Within DFT-r2SCAN, the (101) surface of tetragonal calcium palladium arsenide (CaPd2As2) [I4/mmm, no. 139] (outermost layer a half-occupied layer of Ca, subsurface Pd) is found to have a work function φ of 2.92 eV.